Computed values

Within LDA, parallel-stacked bilayer GaSe in the AbbA BccB configuration (site letters run upward, anions uppercase, doped between two symmetric gate electrodes, Fermi statistics at 300 K, nuclei fixed, step = V$_{above}$ − V$_{below}$ with each vacuum potential extrapolated to mid-height between the outermost atoms) (remark: the same calculation in r2SCAN+rVV10 missed its lab check) is found to have a potential step at a hole density of 3×10¹³ cm⁻² of -22.9 mV, a potential step at a hole density of 1×10¹³ cm⁻² of -27.7 mV, a potential step at a hole density of 0.3×10¹³ cm⁻² of -29.9 mV, a ΔV (undoped) of -30.9 mV, a potential step ΔV at 0.3×10¹³ cm⁻² electron doping of -28.7 mV and a potential step ΔV at 1×10¹³ cm⁻² electron doping of -22.2 mV.

Within harmonic transition-state theory on optB88-vdW//rev-vdW-DF2, the reaction Co(CO)* → Co* + CO* on Co/Si-terminated CoSi(100) precovered with 13.7 Si per nm² (slab cell with a surface area of 1.17 nm²) (remark: the same calculation in rev-vdW-DF2 missed its lab check on clean surfaces' barriers; an adsorbed state may be short-lived; the barrier may be too high, as the path starts above the reactants' lowest state; the saddle has no imaginary mode on a rigid slab) is found to have a log10 k$_{b}$ (s⁻¹ per site, unit coverages) at 300 °C of 9.4.

Within r2SCAN on r2SCAN+rVV10 geometries, an O atom (in C13H17HfO4; bonded to 2 O) of the adsorbed product of the step O-Hf(MeCp)2(OMe)* + O3 → O-Hf(MeCp)(OMe)(MeCpO3)* (earlier: Hf(MeCp)2Me(OMe) binds at O-H and loses Me as CH4) on α-cristobalite SiO2(101) with 4.9 single silanols per nm² (coverage 0.61 per nm²) (remark: the product may have lower forms) is found to have a Q$_{Bader}$ of O (ground state) of -0.07 e.

The reaction O-H* + Hf(NMe2)4 → O-Hf(NMe2)3* + HNMe2 (Hf(NMe2)4 = tetrakis(dimethylamido)hafnium) at a full inhibitor layer of aniline (bound by aniline + OH* → C6H6N* + H2O; 3.8 per nm²), less one molecule per cell, on disordered RuO$_{2}$ layer on Ru(0001), with 3.8 OH per nm² (a model of ruthenium's native oxide) (1.57 nm² slab cell, gas phase at 10 Pa) was studied in transition-state theory on optB88-vdW//r2SCAN+rVV10 (remark: not checked against measurements; from a constrained structure, not a true saddle; its electronic state is in doubt; one patch of a glass that a learned potential made; the top may be a constrained point on the way into the layer; with estimated vibrations), where its log10[k(250 °C)/s⁻¹] for the adsorbed precursor state reacting equals 3.7.

the gas-phase dissociative electron attachment e⁻ + TiMeF → TiMe⁻ + F was studied in r2SCAN-D4//ωB97X-D3(BJ) (remark: not checked against measurements), where its thermochemical threshold at 0 K equals 5.86 eV.

The reaction [S]* + HfCp(NMe2)3 → NMe2* + [S]Hf(C5H5)(NMe2)2* (HfCp(NMe2)3 = (cyclopentadienyl)tris(dimethylamido)hafnium) at a full inhibitor layer of butanethiol (bound by BuSH → C4H9* + S* + ½ H2; 2.7 per nm²) on bare tungsten(110) (1.48 nm² slab cell, gas phase at 10 Pa) was studied in transition-state theory on optB88-vdW//r2SCAN+rVV10 (remark: not checked against measurements; from a constrained structure, not a true saddle; the product can fall back, so it assumes a further step that takes 1 s; with estimated vibrations), where its lg(r$_{net}$ / s⁻¹) per site, competing pathways excluded, T = 150 °C equals -20.3, its lg(r$_{net}$ / s⁻¹) per site, competing pathways excluded, T = 250 °C equals -20.3 and its lg(r$_{net}$ / s⁻¹) per site, competing pathways excluded, T = 350 °C equals -20.2.

CH$_{3}$NH(ads) → CH$_{3}$N(ads) + H(ads) on Si-terminated IrSi(011) (axes b < a < c) was studied in optB88-vdW//rev-vdW-DF2 (remark: not checked against measurements), where its energy change of the surface reaction, each species adsorbed on its own equals 1.04 eV.

SiH$_{2}$Cl(ads) on Si-terminated t-MoSi$_{2}$(112) (F precoverage = 14.5 nm⁻²) (slab cell with a surface area of 1.24 nm²) was studied in r2SCAN+rVV10//rev-vdW-DF2 (remark: the same calculation in rev-vdW-DF2 missed its lab check on clean surfaces; the surface itself rearranges; the layer rearranges into a higher form than its reference, and a lower one may exist; the layer has a lower arrangement that the search missed; may include a further rebuilding of the surface), where its E$_{form}$ (ref. SiH$_{4}$(g), HCl(g), H$_{2}$(g)) equals -1.09 eV.

The reaction Si-C + H2O → Si-OH + H-C of one molecule with one Si-C bond in amorphous SiBCN (hydrogen content 8 at.%, cell composition Si$_{28}$B$_{24}$N$_{54}$C$_{8}$H$_{10}$) (one bond selected for low E$_{TS}$, r = 1.93 Å, θ(Si–C–X) = 95°/112°/129°, nearest neighbors of attacked Si: 3 N and 1 C, of leaving C: 2 B and 2 Si) was studied in PBE0-D3(BJ) on r2SCAN+rVV10 geometries (remark: the same calculation in r2SCAN+rVV10 missed its lab check on reaction energies; the glass is a bond-switching model; this glass's gap and easiest reactions may be those of defects), where its overall reaction energy from the free gas molecule and guest-free glass to the product (negative if downhill) equals -1.33 eV.

Within ωB97M-V//ωB97X-D3(BJ), the gas-phase dissociative ionization e⁻ + Ru(C6H6)(cod) → Ru(C6H6)⁺ + cod + 2 e⁻ (cod: 1,5-cyclooctadiene) (remark: not checked against measurements) is found to have a thermochemical threshold at 0 K of 9.63 eV.

Within PBE0-D3(BJ)/SMD//B3LYP-D4 with no outer waters, the aqueous conversion of [Ti(C2H4NO2)2(OH)2] (distorted octahedral, singlet, ligand bound by 2 amine N and 2 carboxyl O) to [TiO(C2H4NO2)(C2H5NO2)(OH)] (trigonal bipyramidal, singlet, ligand bound by 1 amine N and 2 carboxyl O, protonated at amine N) (balanced by liquid water; ligand, in any protonation state: glycinate) (remark: not checked against measurements) is found to have a ΔG° at 25 °C of 13.5 kJ/mol.

Within HSE06 ΔSCF on r2SCAN+rVV10 geometries, an N atom (bonded to 3 C; one of 2 alike) of intact adsorbed 1,3-dimethylimidazol-2-ylidene on monoclinic HfO$_{2}$($\bar{1}$11) hydroxylated to 2.3 bridged and 2.3 terminal OH groups/nm² (adsorbate coverage of 0.76 per nm²) (remark: not checked against measurements) is found to have a core-level N 1s binding-energy shift (relative to N bonded to 3 C in gaseous IMe) of 0.52 eV.

The reaction Sc(acac)* + F* + Hacac(g) → Sc(acac)2* + HF(g) at a top Sc atom (originally bonded to 6 F) on sixfold-coordinated site on ScF$_{3}$(100) (1.62 nm² slab cell) was studied in rev-vdW-DF2//r2SCAN+rVV10 (remark: not checked against measurements; a state may be metastable; crowded by its periodic images), where its reaction energy of the ligand uptake step equals 0.24 eV.

the gas-phase ligand exchange TiF4 + Si2H6 → TiHF3 + SiH3SiH2F was studied in CCSD(T)//ωB97X-D3(BJ) (remark: not checked against measurements; its basis overbinds saddles with such heavy atoms, so the barrier is probably too low), where its activation enthalpy ΔH‡ at 298 K for the singlet pathway from isolated reactants equals 106.3 kJ/mol.

Within r2SCAN ΔSCF, an O atom (neighbours Zn at 1.99 Å (which has 4 O), Zn at 2.03 Å (4 O), Zn at 2.06 Å (3 O), Zn at 2.15 Å (4 O), Zn at 2.41 Å (4 O); 3.36 Å from the defect) at an O vacancy holding one H (charge +1; as H on metal; the missing O was bonded to 4 Zn; nearest metals Zn at 2.0 Å, Zn at 2.1 Å, Zn at 2.2 Å, Zn at 2.6 Å and Zn at 3.6 Å) in amorphous In-Zn-O with In:Zn = 1:5 (remark: not checked against measurements; a learned potential made the glass; includes a lasting rearrangement of the glass; without the cell's charged background, about 0.2 eV higher per unit of positive charge) is found to have an O 1s core-level shift (CLS) from the mean O binding energy in the pristine film of 0.16 eV.

decomposition of adsorbed CHCHCH to adsorbed C$_{2}$H$_{2}$ and adsorbed CH on Al/Ni-terminated NiAl(110) was studied in optB88-vdW//rev-vdW-DF2 (remark: the same calculation in rev-vdW-DF2 missed its lab check), where its barrier height from the adsorbed reactant to the transition state equals 1.05 eV.